First-principles data

Q: What does ωB97M-V//ωB97X-D3(BJ) give for gaseous W(N2) (name: (dinitrogen)tungsten) (remark: a ground state's spin is unsure)?
A: The spin multiplicity of the ground state is 5.

Task: estimate the r²SCAN result for an O atom (bonded to 1 In, 1 Ga and 1 Zn at 1.84 to 2.17 Å) in amorphous In-Ga-Zn-O (In:Ga:Zn = 2:2:1) (sample 3, generated by quenching, no defect introduced) (remark: such values missed their lab check; a learned potential made the glass; the sign means little, as η is near 1).
Answer: C_Q(¹⁷O) 3.64 MHz and η<sub>Q</sub> 0.92

Task: estimate the RPBE result for a Ga substitutional on Al (GaAl) in copper dialuminide (space group I4/mcm) (remark: not checked against measurements).
Answer: ΔE<sub>f</sub> relative to the most stable Ga site (Cu-rich limit set by E<sub>f</sub> = 0 for a native defect) 0.00 eV, ΔE<sub>f</sub> relative to the most stable Ga site (Al-rich limit set by E<sub>f</sub> = 0 for a native defect) 0.14 eV and defect formation energy relative to the lowest-energy Ga site, with chemical potentials halfway between their extremes 0.00 eV

Q: What does LAK on r2SCAN geometries give for an O atom (bonded to 3 In and 1 Zn; 3.77 Å from the defect) at an O vacancy (charge +2; the missing O was bonded to 1 In and 3 Zn; nearest metals Zn at 1.9 Å, Zn at 2.1 Å, In at 2.6 Å, Zn at 2.9 Å and Ga at 3.3 Å) in InGaZnO<sub>4</sub> (amorphous, quench rate = 270 K/ps) (remark: such values missed their lab check; a learned potential made the glass; includes a lasting rearrangement of the glass)?
A: The C_Q(¹⁷O) is 1.73 MHz.

Task: estimate the r²SCAN result for a Ga atom (bonded to 4 O; 3.74 Å from the defect) at interstitial H (charge -1; as a hydroxyl; nearest metals Zn at 2.3 Å, Ga at 2.5 Å, Ga at 2.5 Å, Zn at 2.6 Å and Zn at 2.8 Å) in amorphous In-Ga-Zn-O (In:Ga:Zn = 2:1:2) (remark: such values missed their lab check; a learned potential made the glass; metals trap two of the electrons, and in HSE06 such forms are almost never as stable as charge +1).
Answer: C_Q (e²qQ/h) of ⁷¹Ga 19.1 MHz and η<sub>Q</sub> 0.73

Task: estimate the B3LYP-D4/C-PCM result for the second transition state in the aqueous cleavage of the Si-C bond of Si(OH)3-CH2SiH3 (a cluster model of SiC or SiCO) by OH⁻ (4 further explicit waters, etchant at 1 mol/L, associative path; at this point: Si-C breaks and H transfer).
Answer: silicon–carbon separation along the bond to the leaving group 2.812 Å and imaginary frequency magnitude 187 cm^-1

Task: estimate the r2SCAN+rVV10 result for an antiparallel bilayer of SnSe2 in AbC AcB stacking (sites lettered from the bottom, anions in capitals, doped by two symmetric gates, carriers at 300 K, atoms held fixed) (remark: not checked against measurements).
Answer: share of the doped holes in layer 1 from the bottom at p<sub>2D</sub> = 3×10¹³ cm⁻² 0.53, share of the doped holes in layer 2 from the bottom at p<sub>2D</sub> = 3×10¹³ cm⁻² 0.47, share of the doped holes in layer 1 from the bottom at p<sub>2D</sub> = 1×10¹³ cm⁻² 0.55, share of the doped holes in layer 2 from the bottom at p<sub>2D</sub> = 1×10¹³ cm⁻² 0.45, share of the doped holes in layer 1 from the bottom at p<sub>2D</sub> = 0.3×10¹³ cm⁻² 0.58 and share of the doped holes in layer 2 from the bottom at p<sub>2D</sub> = 0.3×10¹³ cm⁻² 0.42

Q: What does r²SCAN give for the 13 O atoms (those within 4 Å of the defect) at interstitial H (charge -1; as H on metal; nearest metals Ga at 1.8 Å, In at 1.9 Å, In at 2.7 Å, Ga at 2.9 Å and Ga at 3.4 Å) in amorphous In-Ga oxide (In:Ga = 1:2) (remark: not checked against measurements; a learned potential made the glass; usually not the lowest form at this charge; without the cell's charged background, about 0.2 eV higher per unit of positive charge)?
A: The initial-state ⟨E<sub>B</sub>(defect) − E<sub>B</sub>(no defect)⟩ for the O 1s level of the same atoms is -0.11 eV.

Q: What does LC-ωPBE-D3(BJ)/SMD//B3LYP-D4 with no outer waters give for the displacement of H<sub>2</sub>O from [Ru(H<sub>2</sub>O)<sub>6</sub>]³⁺ by C<sub>2</sub>H<sub>4</sub>N<sub>4</sub> to form [Ru(C<sub>2</sub>H<sub>4</sub>N<sub>4</sub>)(H<sub>2</sub>O)<sub>5</sub>]³⁺ in aqueous solution (ligand, in any protonation state: 3-amino-1,2,4-triazole) (remark: the same calculation in ωB97M-V/SMD missed its lab check; the method's mean absolute error on like measurements is 8.8 log units)?
A: The decadic logarithm of the complexation constant at 25 °C is 12.4.

Task: estimate the ωB97X-D3(BJ) result for gaseous AlMe(CF3)⁻ (singlet, anion of: methyl(trifluoromethyl)aluminium).
Answer: q<sub>Hirshfeld</sub>(Al) -0.15 e, Hirshfeld charge on the CH₃ ligand -0.37 e and total Hirshfeld charge of the CF₃ fragment -0.48 e

Task: estimate the rev-vdW-DF2 result for SiH<sub>3</sub>SiH* on Co/Si-terminated CoSi<sub>2</sub>(110) (remark: some starts fell apart, so it may be short-lived).
Answer: nearest surface Co distance from adsorbate Si 2.31 Å, shortest Si_ads–Si_surf distance 2.47 Å, nearest surface Co distance from adsorbate H 1.53 Å, longest Si-H bond length in the adsorbate 1.88 Å and d_Si–Si of the adsorbed species 2.39 Å

Task: estimate the HSE06 on r2SCAN geometries result for an H atom (of a hydroxyl; nearest O at 0.982 and 1.92 Å; its O has In at 2.09 Å (which has 5 O), In at 2.40 Å (4 O), In at 2.49 Å (6 O)) at interstitial H (charge -1; as a hydroxyl; nearest metals In at 2.7 Å, In at 2.8 Å, In at 2.9 Å, In at 3.0 Å and In at 3.1 Å) in In<sub>2</sub>O<sub>3</sub> with an amorphous structure (remark: such values missed their lab check, which had only other elements; a learned potential made the glass; it may ionize in a larger cell; metals trap two of the electrons, and in HSE06 such forms are almost never as stable as charge +1).
Answer: C_Q(²H) 0.249 MHz and η<sub>Q</sub> 0.02

Q: What does PBEsol on r2SCAN geometries give for the recoil ejection of Cl from the surface of Si0.5Ge0.5(100)-(2×1), with one H on each dimer atom, then modified (H replaced by Cl: 6.5 per nm²) (chlorine at the very top of the slab, attached through 1 Cl–Ge bond, recoiling perpendicularly outward, 0 K, 1.22 nm² cell) (remark: not checked against measurements)?
A: The unrelaxed binding energy of Cl (cost of removal as a neutral atom, all atoms fixed) is 3.80 eV.

Task: estimate the r2SCAN+rVV10 result for the reaction O-Si(nPr)Cl2* + H → O-SiCl2* + C3H8 (ligand's removal by a hydrogen atom; following O-H* + Si(nPr)Cl3 → O-Si(nPr)Cl2* + HCl; the grafted Si is bonded to one O of the surface) on alpha-cristobalite SiO<sub>2</sub> (101) surface, single silanol coverage 4.9 /nm² (periodic surface cell, 1.63 nm²).
Answer: transition-state interatomic distance of the H–C bond made in the reaction 1.46 Å, TS bond length of the Si–C bond that is cleaved 2.08 Å and lower-bound estimate of the transition structure's imaginary frequency 1216 cm^-1

Q: What does ωB97X-D3(BJ) give for the transition state of the gas-phase reaction MoCp2 + Si(NH2)4 → MoH(NHSi(NH2)3)Cp2 (triplet path; second reactant: a molecular model of an amino group; surface modeled: silicon nitride)?
A: The imaginary frequency magnitude is 1327 cm^-1, the sum of Hirshfeld charges on the atoms of the first reactant is 0.10 e and the net spin population on the first reactant fragment is 1.82.

Task: estimate the ωB97M-V/SMD//B3LYP-D4 result for TS2 for cleavage of the Ga–P bond of the GaP model cluster Ga(OH)<sub>2</sub>(H<sub>2</sub>O)-PH<sub>2</sub> by HF in water (1 further explicit water, etchant at 1 mol/L, a path on which the metal first binds the new group; at this point: 3 H transfers).
Answer: WBI(Ga–P_leaving) 0.77, central Ga atomic charge (IAO) 1.21 e and IAO charge on the leaving P -0.01 e